First-principles data

r2SCAN run on rhombohedral LaZr3F15 in R3m finished: gap slope with pressure = 64.8 meV/GPa, calculated gap slope with log volume = -4.85 eV, calculated least direct gap slope with log volume = -4.41 eV, hydrostatic bulk modulus = 74.8 GPa
r²SCAN+U+rVV10 run on monoclinic CuCoF6 in C2/m finished: gap slope with pressure = 4.7 meV/GPa, calculated gap slope with log volume = -0.19 eV, calculated least direct gap slope with log volume = -0.32 eV, log moment slope with log volume = 0.02, hydrostatic bulk modulus = 39.8 GPa
r²SCAN+rVV10 run on rhombohedral K4HgP2 in R-3m finished: gap slope with pressure = 121 meV/GPa, calculated gap slope with log volume = -2.33 eV, calculated least direct gap slope with log volume = -2.57 eV, hydrostatic bulk modulus = 19.2 GPa
r²SCAN+rVV10 run on monoclinic Sb2AsSe2 in C2/m finished: gap slope with pressure = -93.6 meV/GPa, calculated gap slope with log volume = 2.80 eV, calculated least direct gap slope with log volume = 2.93 eV, hydrostatic bulk modulus = 29.9 GPa
r²SCAN+rVV10 run on triclinic Y2Te5O13 in P-1 finished: gap slope with pressure = -28.8 meV/GPa, calculated gap slope with log volume = 1.30 eV, calculated least direct gap slope with log volume = -0.05 eV, hydrostatic bulk modulus = 45.3 GPa
r2SCAN run on Na2ZnSiO4 in Pc finished: gap slope with pressure = 46.5 meV/GPa, calculated gap slope with log volume = -3.88 eV, calculated least direct gap slope with log volume = -4.85 eV, hydrostatic bulk modulus = 83.3 GPa
r²SCAN+U run on triclinic Ba2MgMo4O10(SeO3)4 in P1 finished: gap slope with pressure = 8.8 meV/GPa, calculated gap slope with log volume = -0.38 eV, calculated least direct gap slope with log volume = -0.27 eV, log moment slope with log volume = 0.05, hydrostatic bulk modulus = 42.8 GPa
r2SCAN run on trigonal Ba3SrRu2O9 in P-3m1 finished: gap slope with pressure = -5.6 meV/GPa, calculated gap slope with log volume = 0.58 eV, calculated least direct gap slope with log volume = 0.35 eV, log moment slope with log volume = 0.58, hydrostatic bulk modulus = 104 GPa
r²SCAN+rVV10 run on trigonal FrCu3S2 in P-3m1 finished: gap slope with pressure = -88.5 meV/GPa, calculated gap slope with log volume = 1.81 eV, calculated least direct gap slope with log volume = 0.37 eV, hydrostatic bulk modulus = 20.4 GPa
r²SCAN+U run on triclinic Ca2Mo3O8 in P-1 finished: gap slope with pressure = 1.5 meV/GPa, calculated gap slope with log volume = -0.18 eV, calculated least direct gap slope with log volume = 0.80 eV, log moment slope with log volume = 0.29, hydrostatic bulk modulus = 123 GPa
r2SCAN run on LaCuSnS3 in Pnma finished: gap slope with pressure = -0.5 meV/GPa, calculated gap slope with log volume = 0.03 eV, calculated least direct gap slope with log volume = 0.03 eV, hydrostatic bulk modulus = 55.4 GPa
r2SCAN run on orthorhombic Tl2CrO4 in Pnma finished: gap slope with pressure = -121 meV/GPa, calculated gap slope with log volume = 3.11 eV, calculated least direct gap slope with log volume = 2.67 eV, hydrostatic bulk modulus = 25.7 GPa
r2SCAN run on triclinic KPr(SO4)2 in P-1 (remark: 4f levels left out) finished: gap slope with pressure = 61.5 meV/GPa, calculated gap slope with log volume = -2.97 eV, calculated least direct gap slope with log volume = -2.84 eV, hydrostatic bulk modulus = 48.3 GPa
r²SCAN+rVV10 run on SrSc2Se4 in Cmcm finished: gap slope with pressure = -48.0 meV/GPa, calculated gap slope with log volume = 3.12 eV, calculated least direct gap slope with log volume = 2.17 eV, hydrostatic bulk modulus = 65.1 GPa
r²SCAN+U run on CaGa2MoO6 in C2/c finished: gap slope with pressure = 5.2 meV/GPa, calculated gap slope with log volume = -0.82 eV, calculated least direct gap slope with log volume = -0.82 eV, log moment slope with log volume = 0.25, hydrostatic bulk modulus = 157 GPa
r2SCAN run on orthorhombic Li2(OH)Cl in Pnma finished: gap slope with pressure = 88.7 meV/GPa, calculated gap slope with log volume = -2.09 eV, calculated least direct gap slope with log volume = -2.23 eV, hydrostatic bulk modulus = 23.6 GPa
r²SCAN+rVV10 run on Ba2GaSbS5 in Cmc21 finished: gap slope with pressure = -35.5 meV/GPa, calculated gap slope with log volume = 1.66 eV, calculated least direct gap slope with log volume = 0.66 eV, hydrostatic bulk modulus = 46.6 GPa
r2SCAN run on orthorhombic Tl2SnO3 in Pnma finished: gap slope with pressure = 12.5 meV/GPa, calculated gap slope with log volume = -0.50 eV, calculated least direct gap slope with log volume = 1.41 eV, hydrostatic bulk modulus = 40.1 GPa
r2SCAN run on hexagonal LaZn3P3 in P63/mmc finished: gap slope with pressure = -32.6 meV/GPa, calculated gap slope with log volume = 2.52 eV, calculated least direct gap slope with log volume = -0.36 eV, hydrostatic bulk modulus = 77.5 GPa
r²SCAN+U run on trigonal Sr3Fe2MoO9 in P-3m1 finished: gap slope with pressure = -19.3 meV/GPa, calculated gap slope with log volume = 3.09 eV, calculated least direct gap slope with log volume = 3.08 eV, log moment slope with log volume = 0.06, hydrostatic bulk modulus = 160 GPa
r2SCAN run on monoclinic SrCa(CO3)2 in C2/c finished: gap slope with pressure = 15.4 meV/GPa, calculated gap slope with log volume = -1.10 eV, calculated least direct gap slope with log volume = -1.00 eV, hydrostatic bulk modulus = 71.5 GPa
r²SCAN+rVV10 run on monoclinic C14H10BrNO2 in Cc finished: gap slope with pressure = -17.5 meV/GPa, calculated gap slope with log volume = 0.21 eV, calculated least direct gap slope with log volume = 0.31 eV, hydrostatic bulk modulus = 11.9 GPa
r2SCAN run on tetragonal GaP in P42/mnm finished: gap slope with pressure = 12.4 meV/GPa, calculated gap slope with log volume = -0.99 eV, calculated least direct gap slope with log volume = 2.07 eV, hydrostatic bulk modulus = 80.2 GPa [lab value: GaP (zincblende, F-43m): pressure slope of the gap = -11.1 meV/GPa (300 K), bulk modulus = 88 GPa]
r²SCAN+rVV10 run on monoclinic AlPSe4 in C2/c finished: gap slope with pressure = -189 meV/GPa, calculated gap slope with log volume = 2.26 eV, calculated least direct gap slope with log volume = 1.01 eV, hydrostatic bulk modulus = 12.0 GPa
r²SCAN+rVV10 run on Cs2(C6HO4Cl2)2(C6H2O4Cl2)·6H2O in P-1 finished: gap slope with pressure = 46.0 meV/GPa, calculated gap slope with log volume = -0.93 eV, calculated least direct gap slope with log volume = -0.93 eV, hydrostatic bulk modulus = 20.3 GPa
r2SCAN run on monoclinic Nd4N2Se3 in C2/c (remark: 4f levels left out) finished: gap slope with pressure = -19.1 meV/GPa, calculated gap slope with log volume = 1.33 eV, calculated least direct gap slope with log volume = 1.51 eV, hydrostatic bulk modulus = 69.3 GPa
r2SCAN run on Cs2TlAlF6 in Fm-3m finished: gap slope with pressure = -32.6 meV/GPa, calculated gap slope with log volume = 1.41 eV, calculated least direct gap slope with log volume = 0.54 eV, hydrostatic bulk modulus = 43.2 GPa
r2SCAN run on hexagonal CdO in P63mc finished: gap slope with pressure = -1.5 meV/GPa, calculated gap slope with log volume = 0.17 eV, calculated least direct gap slope with log volume = 0.17 eV, hydrostatic bulk modulus = 107 GPa [lab value: CdO (monteponite, Fm-3m): bulk modulus = 148 GPa (isothermal)]
r2SCAN run on monoclinic Sr2FeN2 in C2/m finished: gap slope with pressure = -6.2 meV/GPa, calculated gap slope with log volume = 0.34 eV, calculated least direct gap slope with log volume = 1.20 eV, log moment slope with log volume = 0.36, hydrostatic bulk modulus = 55.2 GPa
r²SCAN+rVV10 run on cubic Hf(BH4)4 in P-43m finished: gap slope with pressure = -274 meV/GPa, calculated gap slope with log volume = 2.26 eV, calculated least direct gap slope with log volume = 2.26 eV, hydrostatic bulk modulus = 8.2 GPa
r²SCAN+U run on trigonal Sr3NiNb2O9 in P-3m1 finished: gap slope with pressure = -26.7 meV/GPa, calculated gap slope with log volume = 4.25 eV, calculated least direct gap slope with log volume = 4.31 eV, log moment slope with log volume = -0.07, hydrostatic bulk modulus = 159 GPa
r²SCAN+rVV10 run on monoclinic C6H4CsNO3 in P21/c finished: gap slope with pressure = -59.1 meV/GPa, calculated gap slope with log volume = 1.01 eV, calculated least direct gap slope with log volume = 0.72 eV, hydrostatic bulk modulus = 17.2 GPa